{"compound": "amorphous InGaZnO4", "system": "O atom (bonded to 2 Ga and 2 Zn; 2.75 Å from the defect) at interstitial H (charge -1; as H on metal; nearest metals Zn at 1.7 Å, Zn at 1.8 Å, Ga at 3.0 Å, Ga at 3.0 Å and Zn at 3.2 Å)", "method": "r²SCAN", "remark": "not checked against measurements; a learned potential made the glass; usually not the lowest form at this charge; without the cell's charged background, about 0.2 eV higher per unit of positive charge; with the core hole its sign may differ", "initial-state O 1s binding-energy shift (relative to its element's mean in the defect-free film) [eV]": 0.49, "initial-state O 1s binding-energy shift (relative to the same atom without the defect) [eV]": -0.12}
{"compound": "amorphous InGaZnO_x (In/Ga/Zn molar ratio 1/2/1)", "system": "O atom (bonded to 2 In and 1 Ga; 3.76 Å from the defect) at an O vacancy holding one H (charge +1; as H on metal; the missing O was bonded to 1 In, 1 Ga and 1 Zn; nearest metals Ga at 1.8 Å, In at 2.1 Å, Zn at 2.5 Å, Ga at 2.8 Å and Zn at 3.4 Å)", "method": "HSE06 on r2SCAN geometries", "remark": "such values missed their lab check; a learned potential made the glass", "quadrupole coupling C_Q of ¹⁷O [MHz]": 5.78}
{"compound": "first intermediate in the aqueous oxidation of the Ge-Si bond of GeH2(SiH3)-SiH3 (a cluster model of SiGe) by H2O2 with F⁻", "system": "3 further explicit waters, etchant at 1 mol/L, its parts already together, multistep oxidation; at this point: with the bond whole", "method": "ωB97M-V/SMD//B3LYP-D4", "Ge-Si Wiberg bond order (bond to the leaving group)": 0.79, "intrinsic atomic orbital charge on the central Ge [e]": -0.09, "intrinsic atomic orbital charge on the leaving Si [e]": 0.69}
{"compound": "clean TiN(100)", "system": "Si atom (bonded to 3 H and Si, and to N of the surface) of intact adsorbed Si2H6, coverage 0.86 per nm²", "method": "r2SCAN+rVV10", "shortest bond length Si-H [Å]": 1.53, "longest bond length Si-H [Å]": 1.67, "bond length Si-Si [Å]": 2.34, "bond length Si-N (to the surface) [Å]": 1.75, "height above the adsorbate-free surface's top heavy atom [Å]": 1.8}
{"compound": "monoclinic HfO₂", "space_group": "P2₁/c", "system": "Ag interstitial defect, net spin 0 μB at charge +1 and 1 μB at charge 0", "method": "HSE", "remark": "one charge is never the lowest (negative U); the host also self-traps holes; such energies were too low in their lab check", "vertical emission energy if radiative (hole capture at charge 0) [eV]": 3.90}
{"compound": "CuAl₂", "space_group": "I4/mcm", "system": "Sn diffusion via vacancies, on Al's site, paired with a vacancy of Al, rich limits set by the pure elements or spontaneous vacancies, ignoring other compounds", "method": "PBEsol on r2SCAN geometries", "remark": "the same calculation in r2SCAN missed its lab check; an upper bound; diffusion in real samples may be far faster", "activation energy of diffusion with equilibrium vacancies (Cu-rich) [eV]": 1.74, "activation energy of diffusion with equilibrium vacancies (Al-rich) [eV]": 2.00}
{"compound": "Rh(acac)2/Rh(111)", "system": "acac: acetylacetonate", "method": "rev-vdW-DF2", "remark": "this method missed its lab check", "formation energy (against Rh(s), CH4(g), H2O(g) and H2(g)) [eV]": 8.85}
{"compound": "a-HfO₂ on a-In₂O₃", "system": "In atom (bonded to 4 O at 2.06 to 2.31 Å and 1 N at 2.13 Å; bonded to the added N; 2.4 Å into the amorphous In2O3 from the interface) at an O vacancy with added NH (charge +2; 1.3 Å into the amorphous In2O3 from the interface) in a stack", "method": "HSE", "remark": "one small model of the interface; includes a wider rearrangement of the stack", "intrinsic-atomic-orbital (IAO) charge of In (ground state) [e]": 1.21}
{"compound": "zinc blende ZnO with Li on 8.33% of the cation sites and In on 8.33% of the cation sites", "system": "stress-free, one quasi-random Zn40Li4In4O48 cell", "method": "r²SCAN", "remark": "not checked against measurements", "lattice constant a [Å]": 4.577}
{"compound": "tetragonal-phase HfO₂ (P42/nmc) with substitutional nitrogen on 3.12% of the anion sublattice and 1.56% of oxygen sites left empty as compensating vacancies", "system": "stress-free, Hf32O61N2 cell", "method": "r²SCAN", "remark": "not checked against measurements; the tetragonal cell is distorted, and is tetragonal only on average", "shortest edge of the pseudocubic cell [Å]": 5.068, "middle edge of the pseudocubic cell [Å]": 5.085, "longest edge of the pseudocubic cell [Å]": 5.177}
{"compound": "bixbyite In2O3", "space_group": "Ia-3", "system": "interstitial Ti", "method": "r²SCAN", "distance from the Ti atom to its nearest neighbour, O (charge +4) [Å]": 1.89, "distance from the Ti atom to its nearest neighbour, O (charge +3) [Å]": 1.94}
{"compound": "amorphous SiO₂ with an OH coverage of 4.1 nm⁻²", "system": "etch step (*O)2Si(OH)2 + HF(g) + H2O(g) → (*O)2SiF(OH) + H2O(g) + H2O(g) (HF replacing OH, with H2O as the proton's relay), at a site where one Si atom starts bonded to O at 1.60, O at 1.63, O at 1.64, O at 1.64 Å, 1.45 nm² cell", "method": "ωB97M-V//r2SCAN+rVV10", "remark": "r2SCAN+rVV10 missed its lab check on barriers; one patch of a glass that a learned potential made; one site of one small amorphous model; the surface is metastable, as it has a lower form", "activation barrier (from the adsorbed state) [eV]": 0.66, "transition-state energy (relative to the separated reactants) [eV]": -0.62, "reverse barrier (from the adsorbed products) [eV]": 0.48, "overall barrier (largest rise from any state to a later one, desorption included) [eV]": 1.04}